When cubic WMnFeGa (F-43m, No. 216) is calculated with PBEsol, the ΔHf is -0.16 eV atom⁻¹.

We ran RPA@r²SCAN on tetragonal AuCu2Al (P4/mmm, No. 123) and found that its ΔHf is -0.23 eV atom⁻¹.

When orthorhombic WCu6Al5 (Cmmm, No. 65) is calculated with PET-MAD-S 1.6 (machine-learned potential) (remark: without LO-TO splitting), the highest-frequency Γ mode without LO–TO splitting is 401 cm-1.

We ran PET-OMat-S (machine-learned potential) on BaNb3O8 (C2/m) (remark: without LO-TO splitting) and found that its highest-frequency Γ mode without LO–TO splitting is 856 cm-1.

We ran rVV10 on C8H6BrN3O2 (P-1) (+2.4% biaxial strain in the (001) plane, other dimensions held) and found that its harmonic mean of the directional hole effective masses is 2.425 m0, its strain energy Es is 1.442 meV/atom and its half-trace of the in-plane stress tensor (compression negative) is 0.807 GPa.

When tetragonal La2Ru3CoAl4 (P-4m2, No. 115) is calculated with PET-OMat-S (machine-learned potential), the Hill shear modulus is 30.30 GPa, the Hill-averaged Young's modulus is 82.38 GPa, the elastic modulus C11 is 145.0 GPa, the elastic modulus C12 is 97.99 GPa, the elastic modulus C13 is 65.38 GPa and the elastic modulus C33 is 138.3 GPa.

We ran MACE-MPA-0 (machine-learned potential) on Re3PtS4Te4 (R3m) and found that its Hill shear modulus is 19.39 GPa, its Hill-averaged Young's modulus is 50.75 GPa, its elastic modulus C11 is 98.12 GPa, its elastic modulus C12 is 43.70 GPa, its elastic modulus C13 is 24.78 GPa and its elastic modulus C33 is 48.45 GPa.

We ran PBEsol on trigonal Sc2TiC3 (P-3m1, No. 164) and found that its ΔHf is -0.44 eV atom⁻¹.

When tetragonal ZrPt6Ag (P4/mmm, No. 123) (biaxially strained by -1.2% in the (001) plane) is calculated with HSE06, the calculated energy band gap is 0.00 eV.

We ran BEEF-vdW on hexagonal Ca3Ta2O3S4 (P6_3, No. 173) and found that its V/N is 19.3 Å³/atom.

We ran HSE06 on trirutile-type magnesium tantalate (-1.5% [110] uniaxial strain) and found that its conduction-band effective mass is 1.40 m0.

We ran PBEsol on orthorhombic PtNi7 (Cmmm, No. 65) (biaxially strained by +2.4% in the (001) plane) and found that its unit-cell edge length a is 5.128 Å, its b-axis length is 10.24 Å, its lattice constant c is 3.420 Å, its mass density is 11.21 g cm⁻³, its mean nearest-neighbour distance is 2.461 Å and its smallest first-neighbour distance of nickel is 2.444 Å.

When tetragonal LiCa4TaNb2O12 (I4/mmm, No. 139) is calculated with LDA (remark: doubtful: it includes the strain energy of another functional's geometry), the ΔHf is -3.06 eV atom⁻¹.

We ran WC on rhombohedral lithium nitrate (R-3c, No. 167) and found that its harmonic mean of the directional hole effective masses is 3.550 m0.

When tetragonal CsSrBi (P4/nmm, No. 129) (under 3 GPa) is calculated with HSE06, the change in cell volume is -14.01 %.

We ran r²SCAN on monoclinic Al8PAs3Sb4 (C2, No. 5) (-1.5% [010] uniaxial strain) and found that its harmonic mean of the directional hole effective masses is 0.260 m0, its strain energy Es is 1.261 meV/atom and its σ_uniaxial (tensile > 0) is -1.023 GPa.

When orthorhombic YSn2 (Cmcm, No. 63) (biaxially strained by -1.2% in the (001) plane) is calculated with PBEsol, the DOS within ~0.2 eV of EF is 0.432 states/eV per atom, the strain energy Es is 2.726 meV/atom and the half-trace of the in-plane stress tensor (compression negative) is -1.403 GPa.

When tetragonal ordered Hf0.75Zr0.25O2 (I-42m, No. 121) (biaxially strained by +2% in the (001) plane) is calculated with HSE06@PBE, the calculated energy band gap is 6.04 eV.

When La2YIn3S6 (C2/m) (+2.25% biaxial strain in the (010) plane) is calculated with HSE12, the calculated energy band gap is 2.24 eV.

When NaAlAsH (P63mc) is calculated with EV93, the conduction-band effective mass is 0.36 m0.

We ran PBEsol on tetragonal Tl2MnSiS4 (I-42m, No. 121) and found that its ΔHf is -0.54 eV atom⁻¹.

We ran r²SCAN on rhombohedral As2S2Se (R-3m, No. 166) (remark: doubtful: it includes the strain energy of another functional's geometry) and found that its ΔHf is -0.03 eV atom⁻¹.

When CrSeBr (C2/m) is calculated with HSE06 (remark: doubtful: it includes the strain energy of another functional's geometry), the ΔHf is -0.99 eV atom⁻¹.

When tetragonal CsBaP (P4/nmm, No. 129) is calculated with r²SCAN, the Hill shear modulus is 5.53 GPa, the Hill-averaged Young's modulus is 14.86 GPa, the elastic modulus C11 is 28.59 GPa, the elastic modulus C12 is 5.01 GPa and the elastic modulus C13 is 11.97 GPa.